According to PBE0-D3(BJ) on r2SCAN+rVV10 geometries, the reaction Si-O + NH3 → Si-NH2 + H-O of one molecule with one Si-O bond in a-SiO₂ with OH:Si = 1:6 (Si₃₆O₇₅H₆ cell) (lowest found in a search over such bonds) (remark: the same calculation in r2SCAN+rVV10 missed its lab check on reaction energies; the glass is a bond-switching model) has a reaction energy (from the free gas and the empty glass, negative if favourable) of -0.43 eV.
According to rev-vdW-DF2, the surface reaction CH₃O* → HCHO* + H* on the Ni-terminated δ-Ni₂Si(100) surface (axes b < a < c) (remark: not checked against measurements) has a reaction energy (each species adsorbed separately) of 0.66 eV.
At the optB88-vdW//rev-vdW-DF2 level, the reaction CHCCHCHCCHO* → CHCCHCHC* + HCO* on W(110) (remark: not checked against measurements) shows a reaction energy (each species adsorbed separately) of -0.38 eV.
According to r2SCAN on r2SCAN+rVV10 geometries, the reaction Si-O + HCl → Si-Cl + H-O of one molecule with one Si-O bond in fluorosilicate glass (SiOF) with 7% F (modelled as Si36F8O68) (at one 1.63 Å bond picked for a low transition state, with the attacked Si bonded to 4 O, and the leaving O to 2 Si at an angle of 132° to the bond) (remark: the same calculation in r2SCAN+rVV10 missed its lab check on reaction energies; the glass is a bond-switching model) has a reaction energy (from the free gas and the empty glass, negative if favourable) of 0.99 eV.
At the rev-vdW-DF2 level, SiBrI₂* → SiBrI* + I* on the Si-terminated tetragonal MoSi₂(112) surface (remark: not checked against measurements) shows a reaction energy (each species adsorbed separately) of -0.48 eV.
According to r2SCAN+rVV10//rev-vdW-DF2, the reaction SiN(CH3)2* + H* → HN(CH3)2* + Si* on Ni/Si-terminated NiSi(111) (remark: not checked against measurements) has a reaction energy (each species adsorbed separately) of 0.05 eV.
According to HSE06-D3(BJ)//r2SCAN+rVV10, the reaction N-H* + Ru(EtCp)(dmpd) → N-Ru(EtCp)* + Hdmpd (Ru(EtCp)(dmpd) = (2,4-dimethylpentadienyl)(ethylcyclopentadienyl)ruthenium) at a full inhibitor layer of acetic acid (bound by AcOH + NH2* → C2H3O2* + NH3; 4.3 per nm²) on amorphous Si₃N₄ film surface with NH₂ and NH site densities of 4.3 and 4.3 nm⁻², respectively (1.16 nm² cell) (remark: not checked against measurements; its edge-sharing tetrahedra may be unusually reactive; one patch of a glass that a learned potential made; the slab has a lower form) has a reaction energy (from the separated reactants to the adsorbed products) of 0.62 eV and a reaction energy (from the separated reactants to the separated products) of 1.50 eV.
According to rev-vdW-DF2, the reaction CC(C)O* → CCO* + C* on Mo(321) (remark: not checked against measurements) has a reaction energy (each species adsorbed separately) of -0.25 eV.
According to optB88-vdW//rev-vdW-DF2, dissociation of adsorbed TiI₃ into TiI₂* and I* on Al-terminated Al₃Ti(110) (remark: this method puts whole depositions too far uphill) has a reaction energy (each species adsorbed separately) of 0.13 eV.
At the rev-vdW-DF2//r2SCAN+rVV10 level, the reaction [C4H9O3P]H* + Ru(EtCp)2 → [C4H9O3P]Ru(EtCp)* + EtCpH (Ru(EtCp)2 = bis(ethylcyclopentadienyl)ruthenium) at a full inhibitor layer of butylphosphonic acid (bound by BuPO3H2 → PC4H10O3* + ½ H2; 5.4 per nm²), less one molecule per cell, on bare Cu(111) (1.48 nm² cell) (remark: not checked against measurements; the reference layer relaxed to a lower form) shows a reaction energy (from the separated reactants to the adsorbed products) of 1.99 eV and a reaction energy (from the separated reactants to the separated products) of 2.85 eV.
According to RPBE//r2SCAN+rVV10, the reaction SiH2* → SiH* + H* (decomposition of an adsorbed fragment; the group's H moves to a surface Si atom that is bonded to its site) bridging neighbouring atoms of two dimers in one row (Si and Si) on otherwise clean Si(001)-(2×1) with one subsurface C atom directly below the reaction site (2.36 nm² cell) (remark: not checked against measurements; a state with two lone dangling bonds may have a lower, spin-polarized form) has a reaction energy of -0.23 eV.
At the rev-vdW-DF2//r2SCAN+rVV10 level, the etch step *RuO2 + *Cl → RuO2Cl(g) (the Ru is an adatom, and takes Cl from the terrace) on Ru(0001) + 4.0 Cl nm⁻² (terrace) (1.01 nm² cell) (remark: not checked against measurements; the open-shell product is less sure) shows a reaction energy (to the separated products) of 4.89 eV, a desorption energy of the gaseous product of 4.32 eV and a desorption energy of the gaseous product (from its lowest adsorbed form found) of 4.47 eV.
According to optB88-vdW//rev-vdW-DF2, the reaction HCl* → Cl* + H* on Ru/Si-terminated CsCl-type RuSi(110) (remark: not checked against measurements) has a reaction energy (each species adsorbed separately) of -0.72 eV.
At the rev-vdW-DF2 level, the reaction Rh(hfac)* + H* → Rh* + Hhfac* on Rh(111) (Hhfac: hexafluoroacetylacetone (enol), hfac: hexafluoroacetylacetonate) (remark: this method puts whole depositions too far uphill) shows a reaction energy (each species adsorbed separately) of 0.16 eV.
At the rev-vdW-DF2 level, the surface reaction Al(CH₃)I₂_ads → AlI₂_ads + CH₃_ads on Al₃Ta(110), Al termination (remark: this method puts whole depositions too far uphill) shows a reaction energy (each species adsorbed separately) of 0.48 eV.
According to ωB97M-V//r2SCAN+rVV10, the reaction Ru(EtCp)(NC4H4) → RuC11H13N(H)* (in which the surface's O-H bond parts, with what it took from the surface in brackets; Ru(EtCp)(NC4H4) = (ethylcyclopentadienyl)(pyrrolyl)ruthenium) on amorphous TiO₂ film surface with an areal OH density of 4.1/nm² (1.46 nm² cell) (remark: not checked against measurements; one patch of a glass that a learned potential made) has a reaction energy (from the separated reactants to the adsorbed products) of -1.78 eV.